Computed values

When Si–C bond cleavage by aqueous OH⁻ in the low-k organosilicate cluster model Si(OH)3-CH3 (4 additional explicit H₂O, etchant at 1 mol L⁻¹, associative reaction path) is calculated with r2SCAN-D4/SMD//B3LYP-D4 (remark: this method missed its lab check), the free energy of the pre-reaction complex with respect to the isolated reactants at 25 °C is -13.9 kJ/mol, the first transition-state free energy referenced to the reactants at infinite separation (silicon–oxygen bond formation, 25 °C) is 48.3 kJ/mol, the G(adduct intermediate) − G(separated reactants) at 25 °C is 34.1 kJ/mol, the G(TS2) − ΣG(isolated reactants) for Si–C bond breaking with H transfer at 25 °C is 123.9 kJ/mol and the relative Gibbs energy of the post-reaction complex (25 °C, separated reactants as zero) is -106.9 kJ/mol.
We ran r2SCAN-D4/SMD//B3LYP-D4 on aqueous germanium–germanium bond oxidation in the Ge(GeH3)(OH)F–GeH3 cluster model of Ge with HO2⁻ as the oxidant (3 extra explicit H2O, [etchant] = 1 M, multistep oxidation pathway) (remark: this method missed its lab check) and found that its free energy of the pre-reaction complex with respect to the isolated reactants at 25 °C is -7.4 kJ/mol, its first transition-state free energy referenced to the reactants at infinite separation (germanium–oxygen bond formation, 25 °C) is 15.4 kJ/mol, its G(adduct intermediate) − G(separated reactants) at 25 °C is -18.5 kJ/mol, its ΔG‡ of TS2 measured from the separated reactants at 25 °C (Ge–O formation with Ge–Ge and O–O scission) is 9.2 kJ/mol and its relative Gibbs energy of the post-reaction complex (25 °C, separated reactants as zero) is -386.6 kJ/mol.
We ran PBE0-D3(BJ)/SMD//B3LYP-D4 on the aqueous cleavage of the Si-Si bond of Si(OH)-Si at a corner of a ten-atom cage cut from silicon and capped with H, as on a (111) face (a cluster model of silicon) by F⁻ with NH4⁺ (associative reaction path, 1 M etchant as a preformed complex, 3 added explicit waters) (remark: this method missed its lab check) and found that its free energy of the pre-reaction complex with respect to the isolated reactants at 25 °C is 11.0 kJ/mol, its first transition-state free energy referenced to the reactants at infinite separation (silicon–fluorine bond formation, 25 °C) is 55.6 kJ/mol, its relative Gibbs energy of intermediate 1 (adduct, 25 °C, separated reactants = 0) is 41.1 kJ/mol, its free energy of intermediate 2, with the bond cleaved and a new group on the centre, relative to the isolated reactants at 25 °C is 49.2 kJ/mol, its free energy of the third activated complex (H transfer) relative to the sum of the individual reactant free energies at 25 °C is 69.4 kJ/mol and its relative Gibbs energy of the post-reaction complex (25 °C, separated reactants as zero) is -27.2 kJ/mol.
When neutral Si–O bond hydrolysis in Si(OH)F2–OSiH3 (SiO2 cluster model) in water (associative route in pure H₂O, 4 explicit waters in addition to the reactants) is calculated with PBE0-D3(BJ)/SMD//B3LYP-D4 (remark: this method missed its lab check), the free energy of the pre-reaction complex with respect to the isolated reactants at 25 °C is 15.4 kJ/mol, the first transition-state free energy referenced to the reactants at infinite separation (silicon–oxygen bond formation, 25 °C) is 34.9 kJ/mol, the relative Gibbs energy of intermediate 1 (adduct, 25 °C, separated reactants = 0) is 22.0 kJ/mol, the ΔG(separated reactants → TS2) at 25 °C (H transfer) is 27.7 kJ/mol, the Gibbs energy ΔG of the 2nd intermediate (addition complex) relative to the infinitely separated reactants at 25 °C is 18.9 kJ/mol and the free energy of the third activated complex (H transfer) relative to the sum of the individual reactant free energies at 25 °C is 42.4 kJ/mol.
When the aqueous cleavage of the Ge-O bond of GeH3-OH by acid hydrolysis with H3O⁺ (3 further explicit waters, etchant at 1 mol/L, associative path) is calculated with r2SCAN-D4/SMD//B3LYP-D4 (remark: this method missed its lab check), the free energy of the pre-reaction complex with respect to the isolated reactants at 25 °C is 18.7 kJ/mol, the Gibbs free energy difference ΔG at 25 °C of transition state 1 (Ge-O formation accompanied by H transfer) with respect to the sum of the isolated reactants is 26.7 kJ/mol, the G(adduct intermediate) − G(separated reactants) at 25 °C is 25.4 kJ/mol, the Gibbs free energy of TS2 (Ge–O bond cleavage with H transfer) relative to the separated reactants at 25 °C is 29.4 kJ/mol and the relative Gibbs energy of the post-reaction complex (25 °C, separated reactants as zero) is 19.1 kJ/mol.
We ran ωB97M-V/C-PCM//B3LYP-D4 on the aqueous Zn(OH)(H2O)2-SH + HBr reaction (Zn–S cleavage, ZnS cluster model) (direct mechanism with no adduct intermediate, 3 additional explicit waters, preformed etchant complex at 1 mol/L) (remark: this method missed its lab check; includes the metal's uptake of water; the metal may hold too few waters) and found that its free energy of the pre-reaction complex with respect to the isolated reactants at 25 °C is -72.7 kJ/mol, its Gibbs energy at 25 °C of the activated complex (forming Zn···Br, breaking Zn···S) minus that of the isolated reactants is -36.7 kJ/mol and its relative Gibbs energy of the post-reaction complex (25 °C, separated reactants as zero) is -48.6 kJ/mol.
We ran ωB97M-V/C-PCM//B3LYP-D4 on HF2⁻-induced Ge–Ge cleavage of Ge(GeH3)(OH)2-GeH3 in water (cluster model for Ge) (direct mechanism with no adduct intermediate, 2 additional explicit waters, etchant concentration 1 mol/L) (remark: this method missed its lab check) and found that its free energy of the pre-reaction complex with respect to the isolated reactants at 25 °C is 13.9 kJ/mol, its TS1 Gibbs energy minus the sum of the isolated reactant Gibbs energies (Ge-F formation, Ge-Ge scission, T = 25 °C) is 104.7 kJ/mol, its relative free energy of the post-cleavage intermediate carrying a new group on its center (25 °C, sum of isolated reactants set to zero) is 99.0 kJ/mol, its free energy at 25 °C of the second activated complex (3 hydrogen transfers) relative to the sum of the individual reactant free energies is 115.3 kJ/mol and its relative Gibbs energy of the post-reaction complex (25 °C, separated reactants as zero) is -11.9 kJ/mol.
When the aqueous cleavage of the Si-O bond of Si(OH)3-OB(OH)3⁻ (a cluster model of borosilicate glass) by HF with H3PO4 (associative reaction path, 1 M etchant as a preformed complex, 3 added explicit waters) is calculated with PBE0-D3(BJ)/SMD//B3LYP-D4 (remark: this method missed its lab check), the free energy of the pre-reaction complex with respect to the isolated reactants at 25 °C is -36.9 kJ/mol, the first transition-state free energy referenced to the reactants at infinite separation (silicon–fluorine bond formation, 25 °C) is 25.1 kJ/mol, the relative Gibbs energy of intermediate 1 (adduct, 25 °C, separated reactants = 0) is 8.7 kJ/mol, the Gibbs energy ΔG of the 2nd intermediate (addition complex) relative to the infinitely separated reactants at 25 °C is -9.0 kJ/mol, the Gibbs free energy change from the isolated reactants to transition state 3 (silicon–oxygen bond scission) at 25 °C is -1.3 kJ/mol and the relative Gibbs energy of the post-reaction complex (25 °C, separated reactants as zero) is -33.0 kJ/mol.
When the aqueous oxidation of the Si-Si bond of Si(OH)-Si at a corner of a ten-atom cage cut from silicon and capped with H, as on a (111) face (a cluster model of silicon) by H2SO5 (microsolvated by 3 additional waters, 1 M etchant with its components preassociated, oxidation via a stepwise route) is calculated with r2SCAN-D4/SMD//B3LYP-D4 (remark: this method missed its lab check), the free energy of the pre-reaction complex with respect to the isolated reactants at 25 °C is 13.3 kJ/mol, the G(adduct intermediate) − G(separated reactants) at 25 °C is 69.4 kJ/mol, the free energy of the second transition state (formation of the Si-O bond, cleavage of the Si-Si and O-O bonds and 2 hydrogen transfers) with respect to the isolated reactants at 25 °C is 59.6 kJ/mol and the relative Gibbs energy of the post-reaction complex (25 °C, separated reactants as zero) is -474.8 kJ/mol.
When the aqueous cleavage of the Si-O bond of Si(OSiH3)2F-OSiH3 (a cluster model of SiO2) by acetic acid (3 further explicit waters, etchant at 1 mol/L, associative path) is calculated with LC-ωPBE-D3(BJ)/SMD//B3LYP-D4 (remark: this method missed its lab check), the free energy of the pre-reaction complex with respect to the isolated reactants at 25 °C is 25.4 kJ/mol, the first transition-state free energy referenced to the reactants at infinite separation (silicon–oxygen bond formation, 25 °C) is 61.1 kJ/mol, the G(adduct intermediate) − G(separated reactants) at 25 °C is 56.4 kJ/mol, the Gibbs free energy of TS2 (Si–O bond cleavage with H transfer) relative to the separated reactants at 25 °C is 80.8 kJ/mol and the relative Gibbs energy of the post-reaction complex (25 °C, separated reactants as zero) is 62.3 kJ/mol.
We ran r2SCAN-D4/SMD//B3LYP-D4 on Si–N bond cleavage by H3PO4 together with H3O⁺ in the silicon nitride cluster model Si(OH)3-N(SiH3)2 in aqueous solution (associative reaction path, 1 M etchant as a preformed complex, 3 added explicit waters) (remark: this method missed its lab check) and found that its free energy of the pre-reaction complex with respect to the isolated reactants at 25 °C is 18.5 kJ/mol, its first transition-state free energy referenced to the reactants at infinite separation (silicon–oxygen bond formation, 25 °C) is 62.1 kJ/mol, its G(adduct intermediate) − G(separated reactants) at 25 °C is 31.4 kJ/mol, its ΔG(isolated reactants → transition state 2) for cleavage of the Si–N bond at 25 °C is 38.2 kJ/mol and its relative Gibbs energy of the post-reaction complex (25 °C, separated reactants as zero) is -15.1 kJ/mol.
We ran ωB97M-V/SMD//B3LYP-D4 on the Si-Si bond of Si(OH)-Si at a corner of an H-terminated ten-atom silicon cluster (a (111) surface model), oxidized by the ClO⁻ anion in water (etchant conc. 1 M, single-step oxidation, 3 added explicit H₂O) (remark: this method missed its lab check) and found that its free energy of the pre-reaction complex with respect to the isolated reactants at 25 °C is 13.9 kJ/mol, its Gibbs energy of the transition state relative to the separated reactants (2 Si-O bonds form, Si-Si breaks and O-Cl breaks, 25 °C) is 36.1 kJ/mol and its relative Gibbs energy of the post-reaction complex (25 °C, separated reactants as zero) is -462.4 kJ/mol.